[r2SCAN] monoclinic HfO2 [P21/c], F on O's site next to Si on Hf's site, charge +1, at a 3-fold site of O, C1 symmetry, atom: the defect's F, with 2 Hf, 1 O and 1 Si as neighbours: Einstein wavenumber ν̃_E in the stiffest direction with the remaining atoms held fixed = 380 cm⁻¹, single-atom vibrational frequency along the axis of intermediate stiffness with all other atoms frozen = 352 cm⁻¹, ν̃_E (softest axis, all other atoms fixed) = 217 cm⁻¹
[r2SCAN] c-elemental silicon, complex of substitutional boron and copper in an interstitial position, charge 0, C3v symmetry, atom: the defect's B, with 4 Si and 1 Cu as neighbours (remark: further local modes may be missing): Einstein wavenumber ν̃_E in the stiffest direction with the remaining atoms held fixed = 665 cm⁻¹, single-atom vibrational frequency along the axis of intermediate stiffness with all other atoms frozen = 453 cm⁻¹, ν̃_E (softest axis, all other atoms fixed) = 451 cm⁻¹